* ZrTiPd (space group P4/mmm): r²SCAN resistivity from phonons at 300 K (in the basal plane) 30.62 μΩ cm, resistivity from phonons at 300 K (along c) 47.59 μΩ cm, electron-phonon coupling constant λ 0.533, electrons' mean free path at 300 K 4.938 nm
* anatase (TiO₂), [110] axis strained uniaxially by +0.5%: r²SCAN energy relative to the unstrained cell 0.149 meV/atom, uniaxial stress, positive in tension 0.910 GPa
* Ti6Rh2Mn3Co (space group I4mm): MACE-MPA-0 (machine-learned potential) formation energy -0.53 eV per atom
* Ba2NiGe (space group Cm): PBEsol volume 34.2 Å³ per atom
* MgScPtZn (space group F4̄3m): HSE06 formation energy -0.78 eV per atom
* Ga₄Te₅Se (space group Cm): r2SCAN+D3(BJ) density 5.380 g/cm³, mean distance to the nearest neighbour 2.568 Å, lattice constant a 14.50 Å, lattice constant b 3.959 Å, lattice constant c 10.77 Å, β of the conventional cell 95.91 °
* MgCu₂SnSe₄ (space group P4̄2m): r²SCAN lowest optical phonon at the zone centre (negative if imaginary) 50.45 cm⁻¹, mean lattice thermal conductivity at 300 K 5.167 W/(m K), lattice thermal conductivity across the c axis at 300 K 5.352 W/(m K), lattice thermal conductivity along the c axis at 300 K 4.795 W/(m K), mean lattice thermal conductivity at 300 K with a single isotope of each element 5.238 W/(m K)
* BaMg₂O₃ (space group Immm): evGW0@PBEsol calculated smallest direct gap 5.412 eV
* LiIn₂BiI₆ (space group R3): HISS mean electron effective mass 0.70 electron masses
* Cu₂SnCl₆ (space group R3̄): LDA shear modulus (Hill average) 13.14 GPa, Young's modulus (Hill average) 34.43 GPa, elastic constant C11 66.07 GPa, elastic constant C12 32.75 GPa, elastic constant C13 15.84 GPa
* NaLiO₂ (space group P6₃/mmc): SevenNet-0 (machine-learned potential) volume 10.7 Å³ per atom
* HgCd₄SSe₄ (space group R3m): Stillinger-Weber (force field) lowest optical phonon at the zone centre (negative if imaginary) 36.13 cm⁻¹